DFT-r2SCAN predicts that copper dissolved at low concentration in Nb<sub>4</sub>CrS<sub>8</sub> [P6<sub>3</sub>/mmc] (remark: it replaces Cr) has a heat of solution at saturation of 0.22 eV and a change of volume of 2.6 Å³ per solute atom.
DFT-r2SCAN predicts that arsenic dissolved at low concentration in Au<sub>3</sub>BaGe [P4/nmm] (remark: it replaces Au) has a heat of solution at saturation of 0.27 eV and a change of volume of -0.3 Å³ per solute atom.
DFT-r2SCAN gives palladium dissolved at low concentration in tetragonal pentamolybdenum trisilicide [I4/mcm] (remark: it replaces Mo) a heat of solution at saturation of 1.08 eV and a change of volume of 0.3 Å³ per solute atom.
DFT-r2SCAN gives silicon dissolved at low concentration in hexagonal divanadium nitride (remark: it replaces V) a heat of solution at saturation of 2.97 eV and a change of volume of -0.4 Å³ per solute atom.
DFT-r2SCAN gives dilute oxygen replacing nitrogen in Ti<sub>2</sub>CN [P4/mmm] a heat of solution at saturation of 0.03 eV and a change of volume of 0.8 Å³ per solute atom.
DFT-r2SCAN predicts that dilute boron replacing oxygen in RuZrBa<sub>2</sub>O<sub>6</sub> [Fm-3m] has a heat of solution at saturation of 8.23 eV and a change of volume of 10.1 Å³ per solute atom.
DFT-r2SCAN gives molybdenum dissolved at low concentration in GaRhTh [P-62m] (remark: it replaces Rh) a heat of solution at saturation of 0.95 eV and a change of volume of 3.6 Å³ per solute atom.
r2SCAN+rVV10 predicts that hafnium dissolved at low concentration in hexagonal Sb<sub>2</sub>Te (remark: it replaces Sb) has a heat of solution at saturation of 1.03 eV and a change of volume of -2.5 Å³ per solute atom.